DFT results

Formula & Space group & Case & experiment & Functional & Remark & Theoretical direct band gap [eV] \\
\hline
Cd7HgSe8 & P3m1 & - & - & DD-PBE0 & - & 1.041 \\
Cs$_2$NaLiSe$_2$ & P$\bar{4}$m2 & - & - & evGW@r2SCAN & - & 4.712 \\
NaAlO$_2$ & I$\bar{4}$2d & lattice fixed to that of NaGaO$_2$ & - & HSE & - & 5.527 \\
BaPb$_2$O$_3$ & Imma & lattice fixed to that of BaSn$_2$O$_3$ & - & DSH & - & 2.599 \\
PbSi$_2$Ge$_2$ & Cm & - & - & HSE & doubtful & 0.313 \\
MgGa$_2$GeN$_4$ & I$\bar{4}$2m & lattice fixed to that of MgAl$_2$GeN$_4$ & - & DD-PBE0 & - & 3.984 \\
CdHg2STe2 & P3m1 & on the lattice of MgHg2STe2 & - & r2SCAN0 & - & 1.025 \\
Cd2AsI & I-42d & at 3 GPa & - & GGA-PBEsol & - & 0.714 \\
Mg$_2$HfTiN$_4$ & P2/m & under uniaxial strain of +1% in the [001] direction & - & GGA-PBEsol & - & 0.613 \\
KHBr2 & R-3m & -3.6% uniaxial strain along [1-100] & - & TPSSh & - & 5.604 \\
LiZnBO$_3$ & P$\bar{1}$ & - & - & r2SCAN+D3(BJ)-ATM & - & 4.504 \\
ScBi$_2$S$_4$Br & C2/m & - & - & HSE & - & 2.826 \\
Sc$_4$La$_3$BiO$_{12}$ & P1 & ε$_{biax}$ = +2% in the (001) plane & - & CAM-B3LYP & - & 7.674 \\
Na$_2$PbSe$_2$O$_8$ & R$\bar{3}$m & - & - & EV93 & - & 4.406 \\
MgZn$_7$S$_4$Se$_4$ & P3m1 & - & - & r²SCAN & - & 2.043 \\
orthorhombic WO$_3$ & Pbcn & under uniaxial strain of -0.5% in the [100] direction & unstrained WO3 (P21/c): smallest direct gap = 3.5 eV (direct optical gap, photoelectrochemical) & DSH & - & 3.492 \\
LiICl2 & R-3m & - & - & rSCAN & - & 2.554 \\
InAlN2 & P3m1 & -0.8% uniaxial strain along [1-100] & Al0.5In0.5N (alloy, wurtzite, P63mc): optical gap = 2.56 eV (film, sputtered on sapphire, degenerate n-type 10^20-10^21 cm-3, Burstein-Moss shifted) & DD-r2SCANH & - & 2.378 \\
MgSnCl6 & R-3 & - & - & HISS & - & 4.280 \\
ScInS2 & R-3m & -1.5% biaxial strain in the (0001) plane & - & SCAN0 & - & 3.204 \\
ZnHfN$_2$ & I$\bar{4}$2d & - & - & HSE & - & 3.809 \\
CaSiF6 & Fm-3m & - & - & r²SCAN & - & 8.330 \\
ZnSe & R3m & - & ZnSe (F-43m): band gap = 2.6 eV (300 K) & HSE & - & 2.369 \\
ZnSiN$_2$ & R3m & at p = 5 GPa & - & HSE & - & 2.169 \\